t-Hf$_{0.5}$Zr$_{0.5}$O$_2$ (100) slab in vacuum (P42/nmc, 8 cation layers), indexed using lattice parameters 3.6, 3.6 and 5.2 Å, alternating planes of hafnium and zirconium, uptake of 1 HF per 37 Å² cell on each face by r²SCAN+rVV10 (remark: not checked against measurements; it may have no barrier to the lower form; only metastable) → surface stress along the cell's 5.18 Å edge (positive if tensile) -1.23 N/m, surface stress perpendicular to the cell's 5.18 Å edge (positive if tensile) 2.28 N/m, magnitude of the shear surface stress along the cell's 5.18 Å edge 0.67 N/m